| compound | symmetry | method | energy difference between the n-type and p-type doping limits [eV] |
|---|---|---|---|
| zinc gallium aluminum selenide Zn3Ga2Al4Se12 | C2 | derived from HSE06, and from the study of doping limits (r2SCAN+rVV10, against HSE06's band edges) | 0.60 |
| LiCdInI4 | Pnma | derived from HSE06, and from the study of doping limits (r2SCAN, against HSE06's band edges) | 0.44 |
| NaLiHgZnGa2S6 | C2 | derived from HSE06, and from the study of doping limits (r2SCAN, against HSE06's band edges) | 0.56 |
| Li6CdGe3Te2Se4S4 | P1 | derived from HSE06, and from the study of doping limits (r2SCAN, against HSE06's band edges) | 0.54 |
| silver zinc gallium sulfide AgZn2GaS4 | I-42m | derived from HSE06, and from the study of doping limits (r2SCAN, against HSE06's band edges) | 1.21 |
| Ag2ZnSiO4 | Pc | derived from HSE06, and from the study of doping limits (r2SCAN, against HSE06's band edges) | 1.24 |
| ZnGaAlTeSe3 | P1 | derived from HSE06, and from the study of doping limits (r2SCAN+rVV10, against HSE06's band edges) | 0.97 |
| CsGaSb4Si2Se12 | I-42d | derived from HSE06, and from the study of doping limits (r2SCAN+rVV10, against HSE06's band edges) | 0.42 |
| MgIn2Se4 | I-4 | derived from HSE06, and from the study of doping limits (r2SCAN, against HSE06's band edges) | 1.18 |
| Zn2PN3 | Cmc21 | derived from HSE06, and from the study of doping limits (r2SCAN, against HSE06's band edges) | 2.97 |
| LiAgCuMg4In2AlS10 | P2_1 | derived from HSE06, and from the study of doping limits (r2SCAN, against HSE06's band edges) | 0.97 |
| rocksaline MgMoN2 | - | derived from HSE06, and from the study of doping limits (r2SCAN, against HSE06's band edges) | 3.37 |